Computed values

| Compound | System | Functional | Remark | Φ_coated − Φ_uncoated [eV] |
|---|---|---|---|---|
| bare Cu(100) | ordered monolayer of the thiol C6H6S (R-SH → RS* + ½ H2, R = phenyl), 3.94 molecules per nm², 2 per cell | BEEF-vdW on rev-vdW-DF2 geometries | this kind of calculation missed its lab check; without the metal adatoms that real thiolates bind; such changes were mostly too negative | -1.29 |